First-principles data

With PET-OMAD-S (machine-learned potential), we obtain for AgCu3Pd6Sb2 [Cm, no. 8] a heat of formation of -0.24 eV atom⁻¹.

Calculations on Hg3Zn3SeS3Te2 [Cm] with PET-OMat-S (machine-learned potential) yield a polycrystalline shear wave velocity of 1.716 km s⁻¹ and a Debye temperature derived from elastic moduli of 190.4 K.

Calculations on a neutral missing scandium atom in ZrScLa2As4 [P2/m, no. 10] (32-atom cell, from the pure elements) with DFT (PBEsol) yield an E_f of 4.88 eV.

Calculations on a (010) slab of Mn3NaO6 [C2/m, no. 12] (4.2 Å film) with r2SCAN meta-GGA yield an electron affinity of 5.31 eV.

With MACE-MPA-0 (machine-learned potential), we obtain for a (010) slab of MoWGeSi3 [Cmcm, no. 63] (11.9 Å film) a surface energy per unit area of 1.95 J m-2.

With r2SCAN meta-GGA, we obtain for substitutional yttrium on the zirconium site (site 3 of 3) in RuZr5 [P4/mmm, no. 123] (1 in 20) a substitutional energy of 0.56 eV.

Calculations on Mg5SSe4 [I-4, no. 82] with PBEsol+D3(BJ) yield an effective mass of electrons of 0.20 m₀.

Calculations on the (110) surface of CoPtCu [P4mm] (3.8 Å film) with EAM (force field) yield a surface energy per unit area of 2.41 J m-2.

Calculations on the (110) surface of WNi2 [Immm] (10.6 Å film) with r2SCAN meta-GGA yield a workfunction of 5.09 eV.

Calculations on the (001) surface of Pt3AgCu8 [C2/m] (19.2 Å film) with r2SCAN meta-GGA yield an electronic density of states near the Fermi level (within about 0.2 eV) of 0.327 states/eV per atom.

With SCAN, we obtain for In6AuNiCoPd [Pm, no. 6] a theoretical energy band gap of 0.00 eV.

With r2SCAN meta-GGA, we obtain for substitutional carbon on the sulfur site (2-fold site) in stibnite Sb2S3 (1 in 24) (remark: doubtful: it includes the strain energy of another functional's geometry) a substitutional energy of 4.90 eV.

With mBJ, we obtain for Os2KCsF12 [R-3m, no. 166] a magnetic moment of 0.38 μ_B/atom.

With r2SCAN meta-GGA, we obtain for a (001) slab of V2SrO6 [C2/c, no. 15] (8.4 Å film) an electron affinity of 3.80 eV.

With r2SCAN meta-GGA, we obtain for a neutral missing cobalt atom (site 1 of 2) in Co3RuSi8 [Fmmm, no. 69] (24-atom cell) an electronic density of states near the Fermi level (within about 0.4 eV) of 0.368 states/eV per atom.

With HSE06 hybrid DFT, we obtain for a (10-10) slab of InPd3Hf2 [P-3m1, no. 164] (4.0 Å film) an electronic density of states near the Fermi level (within about 0.2 eV) of 0.416 states/eV per atom.

With HSE12s, we obtain for a (0001) slab of Sn4CuNi2 [R-3m, no. 166] (8.6 Å film) a workfunction of 4.27 eV.

Calculations on a (110) slab of Z-phase CrNbN (10.6 Å film) with DFT-LDA yield an electronic density of states near the Fermi level (within about 0.2 eV) of 0.488 states/eV per atom.

Calculations on a neutral missing ruthenium atom in Rh2Ru [I4/mmm, no. 139] (27-atom cell, Ru-rich) with PET-OMat-S (machine-learned potential) yield an E_f of 2.19 eV.

Calculations on AlAgTeSe [I2_12_12_1, no. 24] with HSE06 hybrid DFT yield a G_H of 17.94 GPa, a VRH Young's modulus of 48.01 GPa, an energy relative to the composition-weighted average of AgAlSe2 and AgAlTe2 in their P-4m2 forms of 8.507 meV atom⁻¹, an isotropic Poisson ratio (VRH) of 0.339, a longitudinal wave velocity of the polycrystalline aggregate of 3.781 km s⁻¹ and a polycrystalline shear wave velocity of 1.868 km s⁻¹.

Calculations on a (001) slab of TaTiO4 [P2/c, no. 13] (7.5 Å film) with optB88-vdW yield an electronic density of states near the Fermi level (within about 0.2 eV) of 0.523 states/eV per atom, a spin polarization P close to the Fermi level of 71.40 % and a largest local magnetic moment (spin contribution) of 0.814 μ_B.

With r2SCAN meta-GGA, we obtain for a neutral aluminum-on-scandium antisite in Al6TiSc [P4/mmm, no. 123] (32-atom cell) an electronic density of states near the Fermi level (within about 0.4 eV) of 0.410 states/eV per atom.

With HSE06 hybrid DFT, we obtain for BiZr [P2_13, no. 198] a theoretical energy band gap of 0.00 eV.

With AM05, we obtain for substitutional magnesium on the molybdenum site (site 1 of 2) in MoN [P31c, no. 159] (1 in 24) an electronic density of states near the Fermi level (within about 0.4 eV) of 0.403 states/eV per atom.